formula; symmetry; case; experimental value; functional; result
Sn₃Ge₇Si₆; R3m, No. 160; -; -; DFT (r2SCAN); formation energy 0.09 eV/atom
Mn₃FePd₄; P2/m, No. 10; -1% biaxial strain parallel to (001); -; DFT (PBEsol); "longest distance from Pd to its first shell of neighbours 2.909 Å; strain normal to the (001) plane 0.730 %"
A15 Mo₃Si; Pm3̄n, No. 223; -3% [001] uniaxial strain; unstrained Mo3Si (Pm-3n): band gap = 0 eV (a metal, no gap); hybrid DFT (HSE06); calculated band gap 0.00 eV
Au₂CuBi; P4/mmm, No. 123; -; -; DFT (PBEsol); formation energy 0.04 eV/atom